First-principles data

Compound & Space group & Method & Formation energy per atom [eV atom⁻¹] \\
\hline
InIrO$_4$ (indium iridium oxide) & #13 & r2SCAN & -1.17 \\
C$_{24}$H$_{12}$F$_8$I$_2$N$_6$O$_2$ & #2 & r²SCAN+rVV10 & -0.23 \\
Ba3Pd2Pt7 & R-3m & r2SCAN & -0.71 \\
C$_{20}$H$_{34}$N$_6$NiO$_4$ & #2 & r²SCAN+rVV10 & -0.24 \\
Ba-Sr-Rh-Ir compound Ba$_2$Sr$_6$RhIr & #225 & r2SCAN & -0.12 \\
Ac2SbH3 & C2/m & r2SCAN & -0.93 \\
Rb$_4$Mg$_3$MnF$_{12}$ (rubidium magnesium manganese fluoride) & #229 & r²SCAN+U & -3.42 \\
NiAlCrO4 & P41 & r²SCAN+U & -2.39 \\